According to r2SCAN meta-GGA, rhombohedral Pd<sub>3</sub>Mg<sub>2</sub>As (R-3m) has a formation energy of -0.58 eV/atom.
At the r2SCAN+rVV10 level, tetragonal InAg<sub>2</sub>BaSe<sub>4</sub> (I-42m) shows a K<sub>0</sub> of 48 GPa.
According to r2SCAN+rVV10, cubic BiSnPd (F-43m) has a plasma frequency of 6.85 eV, a root mean square (RMS) electron velocity on the Fermi surface of 8.28 ×10⁵ m/s and a resistivity–mean free path product (ρλ) of 9.43 ×10⁻¹⁶ Ω m².
According to r2SCAN meta-GGA, V3Mn8In (P3m1) has a d<sub>NN</sub>(Mn–Mn) of 2.42 angstrom, a NN V–Mn separation of 2.80 angstrom, a d<sub>NN</sub>(V–V) of 2.88 angstrom and a NN Mn–In separation of 2.94 angstrom.
According to r2SCAN with spin–orbit coupling, monoclinic SnRh<sub>2</sub>K<sub>2</sub>O<sub>6</sub> (C2/m) has a spin splitting of the valence band of 0.00 meV, a valence-band spin-splitting coefficient α of 0.00 eV Å, a conduction band spin-splitting energy of 0.00 meV and a conduction-band spin-splitting coefficient α of 0.00 eV Å.
Measurements on In2ZnTe4 (I-4) find a smallest direct gap of 1.87 eV (reflectivity) and a band gap of 1.4 eV (indirect, photoconductivity). According to HSE06 hybrid DFT, defect chalcopyrite In<sub>2</sub>ZnTe<sub>4</sub> has a theoretical direct band gap of 1.73 eV, a theoretical SOC-corrected band gap of 1.42 eV and a theoretical lowest direct bandgap including spin-orbit interaction of 1.42 eV.
According to r2SCAN meta-GGA, monoclinic Pr<sub>2</sub>(HPO<sub>3</sub>)<sub>3</sub>·H<sub>2</sub>O (P2<sub>1</sub>/c) has a per-atom electron population of the occupied Pr(5d) states of 1.1, an occupied Pr 5d band centre relative to the VBM of -2.99 eV, a per-atom electron population of the occupied H(1s) states of 0.8, an occupied H 1s band centre relative to the VBM of -4.22 eV, a per-atom electron population of the occupied P(3p) states of 1.4 and an occupied P 3p band centre relative to the VBM of -4.82 eV.
At the r2SCAN meta-GGA level, tetragonal Zn<sub>4</sub>Co (I4/mmm) shows an electric field gradient V<sub>zz</sub> at Co of 0.23 ×10²¹ V/m², an EFG asymmetry (Co) of 0.57, an absolute value of eQV_zz/h at the cobalt nucleus of 2.32 MHz and a highest NQR transition frequency for Co of 0.480 MHz.